{"compound": "aqueous [Ga(C6H4O2)(OH)(H2O)3]", "system": "octahedral, singlet, ligand bound by 2 phenolic O; ligand, in any protonation state: catecholate", "method": "B3LYP-D4/C-PCM with no outer waters", "O-H bond length of the most positive H [Å]": 0.972, "zero-point energy [kJ/mol]": 455.1, "coordination number of Ga": 6}
{"compound": "neutral Na atom interacting with a second neutral Na atom in vacuum", "system": "lowest electronic state found", "method": "scalar-relativistic r2SCAN", "energy of the next electron configuration found above the lowest (0.1 Å apart) [eV]": 0.42, "energy of the next electron configuration found above the lowest (0.25 Å apart) [eV]": 0.33, "energy of the next electron configuration found above the lowest (0.3 Å apart) [eV]": 0.67, "energy of the next electron configuration found above the lowest (0.35 Å apart) [eV]": 1, "energy of the next electron configuration found above the lowest (0.7 Å apart) [eV]": 0.85}
{"compound": "gas-phase reaction Zr(iBu)Cl3 → ZrHCl3 + Me2C=CH2", "method": "r2SCAN-D4//PBE0-D3(BJ)", "remark": "not checked against measurements", "reaction enthalpy at 298 K [kJ/mol]": 129.7}
{"compound": "H_fcc/Ru(0001) at θ_H = 1", "system": "surface Ru atom (bonded to H and 9 Ru, and to O of the adsorbate; level with the adsorbate-free surface's top heavy atom) beside intact adsorbed O3, coverage 0.99 per nm²", "method": "r2SCAN ΔSCF on r2SCAN+rVV10 geometries", "remark": "at best metastable, as a reacted form is lower; a bond of the surface opens", "core-level Ru 3d5/2 binding energy (from the Fermi level, calibrated to one measured line) [eV]": 280.08, "core-level Ru 3d5/2 binding-energy shift (relative to the substrate's own line) [eV]": 0.08, "initial-state part of the Ru 3d5/2 shift (relative to the substrate's own line) [eV]": 0.12, "final-state (screening) part of the Ru 3d5/2 shift (relative to the substrate's own line) [eV]": -0.04}